Ti6Mn9Ga2Si (C2221) | r2SCAN meta-GGA (remark: the magnetic order is undecided) | largest site-resolved magnetic moment: 3.03 μB | saturation magnetic polarisation J_s: 0.19 T | absolute value of the spin polarization at E_F: 5 %
Mn7Sc2 (P1) | r2SCAN meta-GGA | largest site-resolved magnetic moment: 3.74 μB | saturation magnetic polarisation J_s: 0.00 T | absolute value of the spin polarization at E_F: 0.00 % | energy of the lowest non-ferromagnetic order relative to the ferromagnetic state: -205.2 meV per magnetic atom
Mn2P (Fm-3m) | r2SCAN meta-GGA | largest site-resolved magnetic moment: 3.24 μB | saturation magnetic polarisation J_s: 0.00 T | absolute value of the spin polarization at E_F: 0.00 % | energy of the lowest non-ferromagnetic order relative to the ferromagnetic state: -109 meV per magnetic atom [experiment: Mn2P (hexagonal, P-62m): ordered moment = 0.02 μB (for Mn, 4.2 K, Mn I site)]
CuAg2SbO4 (P1) | r2SCAN+rVV10 (remark: the magnetic order is undecided) | largest site-resolved magnetic moment: 0.82 μB | saturation magnetic polarisation J_s: 0.07 T | absolute value of the spin polarization at E_F: 74 % | energy of the lowest non-ferromagnetic order relative to the ferromagnetic state: -6 meV per magnetic atom
FeLi2F4 (C2/m) | r2SCAN+U (remark: the magnetic order is undecided) | largest site-resolved magnetic moment: 3.42 μB | saturation magnetic polarisation J_s: 0.62 T | energy of the lowest non-ferromagnetic order relative to the ferromagnetic state: 0.0 meV per magnetic atom
SnGd2O5 (Cm) | r2SCAN+rVV10 (remark: the magnetic order is undecided) | largest site-resolved magnetic moment: 6.86 μB | saturation magnetic polarisation J_s: 0.00 T | energy of the lowest non-ferromagnetic order relative to the ferromagnetic state: -2 meV per magnetic atom
Rh5Co3 (Amm2) | r2SCAN meta-GGA | largest site-resolved magnetic moment: 2.23 μB | saturation magnetic polarisation J_s: 1.06 T | absolute value of the spin polarization at E_F: 19 % | energy of the lowest non-ferromagnetic order relative to the ferromagnetic state: 72 meV per magnetic atom
MoBaO3 (R-3m) | r2SCAN meta-GGA | largest site-resolved magnetic moment: 0.70 μB | saturation magnetic polarisation J_s: 0.00 T | absolute value of the spin polarization at E_F: 0.00 % | energy of the lowest non-ferromagnetic order relative to the ferromagnetic state: -28 meV per magnetic atom
V6Mg7CaO14 (R-3) | r2SCAN+U | largest site-resolved magnetic moment: 2.20 μB | saturation magnetic polarisation J_s: 0.00 T | energy of the lowest non-ferromagnetic order relative to the ferromagnetic state: -218 meV per magnetic atom
Mo2OF4 (Cc) | r2SCAN+U | largest site-resolved magnetic moment: 1.69 μB | saturation magnetic polarisation J_s: 0.00 T | energy of the lowest non-ferromagnetic order relative to the ferromagnetic state: -23 meV per magnetic atom
Li9ZnFe10Se12S8 (I-4) | r2SCAN+rVV10 | largest site-resolved magnetic moment: 3.45 μB | saturation magnetic polarisation J_s: 0.01 T | absolute value of the spin polarization at E_F: 57 % | energy of the lowest non-ferromagnetic order relative to the ferromagnetic state: -400 meV per magnetic atom
MoBO3 (R-3c) | r2SCAN+U | largest site-resolved magnetic moment: 1.82 μB | saturation magnetic polarisation J_s: 0.00 T | energy of the lowest non-ferromagnetic order relative to the ferromagnetic state: -9 meV per magnetic atom
NiSbO5P (P-1) | r2SCAN+U+rVV10 | largest site-resolved magnetic moment: 1.71 μB | saturation magnetic polarisation J_s: 0.00 T | energy of the lowest non-ferromagnetic order relative to the ferromagnetic state: -3 meV per magnetic atom
ZrCu3O4 (P21/c) | r2SCAN meta-GGA | largest site-resolved magnetic moment: 0.54 μB | saturation magnetic polarisation J_s: 0.00 T | absolute value of the spin polarization at E_F: 0.00 % | energy of the lowest non-ferromagnetic order relative to the ferromagnetic state: -31 meV per magnetic atom
KBaSr4Ti4V2N12 (P4mm) | r2SCAN meta-GGA | largest site-resolved magnetic moment: 0.41 μB | saturation magnetic polarisation J_s: 0.00 T | absolute value of the spin polarization at E_F: 0.00 % | energy of the lowest non-ferromagnetic order relative to the ferromagnetic state: -43.7 meV per magnetic atom
InMnF3 (Pm-3m) | r2SCAN+U | largest site-resolved magnetic moment: 4.25 μB | saturation magnetic polarisation J_s: 0.00 T | energy of the lowest non-ferromagnetic order relative to the ferromagnetic state: -26 meV per magnetic atom
NiBa2SeO6 (R-3m) | r2SCAN+U | largest site-resolved magnetic moment: 1.73 μB | saturation magnetic polarisation J_s: 0.00 T | energy of the lowest non-ferromagnetic order relative to the ferromagnetic state: -5 meV per magnetic atom
In2GdO4 (P-3m1) | r2SCAN meta-GGA (remark: the magnetic order is undecided) | largest site-resolved magnetic moment: 6.86 μB | saturation magnetic polarisation J_s: 0.00 T | absolute value of the spin polarization at E_F: 0.00 % | energy of the lowest non-ferromagnetic order relative to the ferromagnetic state: -4 meV per magnetic atom
CoFe4Li5As5 (P4/n) | r2SCAN meta-GGA | largest site-resolved magnetic moment: 2.82 μB | saturation magnetic polarisation J_s: 0.00 T
SnNi3O5 (P-31m) | r2SCAN+U+rVV10 | largest site-resolved magnetic moment: 1.67 μB | saturation magnetic polarisation J_s: 0.00 T | energy of the lowest non-ferromagnetic order relative to the ferromagnetic state: -56 meV per magnetic atom
Co2Pd5GaS2 (I4/mmm) | r2SCAN meta-GGA | largest site-resolved magnetic moment: 1.40 μB | saturation magnetic polarisation J_s: 0.26 T | absolute value of the spin polarization at E_F: 21 % | energy of the lowest non-ferromagnetic order relative to the ferromagnetic state: 13 meV per magnetic atom
V2AlO4 (I41md) | HSE06 hybrid DFT | largest site-resolved magnetic moment: 1.81 μB | saturation magnetic polarisation J_s: 0.00 T | energy of the lowest non-ferromagnetic order relative to the ferromagnetic state: -230 meV per magnetic atom
Nb3Rh2As2 (P-3) | r2SCAN+rVV10 (remark: the magnetic order is undecided) | largest site-resolved magnetic moment: 0.12 μB | saturation magnetic polarisation J_s: 0.01 T | absolute value of the spin polarization at E_F: 2 % | energy of the lowest non-ferromagnetic order relative to the ferromagnetic state: 1 meV per magnetic atom
Al4Fe2Zn3Te12 (I-42m) | r2SCAN meta-GGA | largest site-resolved magnetic moment: 3.43 μB | saturation magnetic polarisation J_s: 0.00 T | energy of the lowest non-ferromagnetic order relative to the ferromagnetic state: -399 meV per magnetic atom